DFT results

Task: estimate the r²SCAN shifted to the HSE06 gap result for ErK3O12S3 (Pc, No. 7) (remark: 4f levels left out).
Answer: photon energy hν at the 1 per micron onset of direct absorption 7.93 eV, calculated absorption onset relative to the band gap 0.65 eV, photon energy hν at the 10 per micron onset of direct absorption 8.43 eV, α at 589 nm (direct transitions only) 0.00 per μm and ideal solar conversion efficiency of a 0.5 micron thick PV cell without phonon-assisted absorption 0.0 %

Task: estimate the r²SCAN+rVV10 shifted to the HSE06 gap result for BFSe (P21/m, No. 11).
Answer: photon energy hν at the 1 per micron onset of direct absorption 3.37 eV, calculated absorption onset relative to the band gap 0.32 eV, photon energy hν at the 10 per micron onset of direct absorption 5.03 eV, α at 589 nm (direct transitions only) 0.00 per μm and ideal solar conversion efficiency of a 0.5 micron thick PV cell without phonon-assisted absorption 1.8 %